compound	case	functional	q<sub>Bader</sub>(Ge) averaged over 3 atoms 3.0 Å from the defect center [e]	q<sub>Bader</sub>(Ge) averaged over 3 atoms 3.1 Å from the defect center [e]	q<sub>Bader</sub>(Ge) averaged over 5 atoms 4.1 Å from the defect center [e]	q<sub>Bader</sub>(Ge) averaged over 3 atoms 5.0 Å from the defect center [e]
germanium-I	phosphorus–aluminum complex (P<sub>Ge</sub>–Al<sub>Ge</sub>), expt. lattice, Q = 0	r2SCAN meta-GGA	0.16	-0.48	0.00	0.00